Simulation summary

1. U₂SbN₂ in P3̄m1, (112̄0) facet, 5.7-Å-thick slab: HSE06 hybrid DFT net moment 0.6 μB per atom
2. hafnium nickel arsenide (Hf₃Ni₄As₄) in P1: r2SCAN meta-GGA density of states within about 0.4 eV of the Fermi level 0.318 states/eV per atom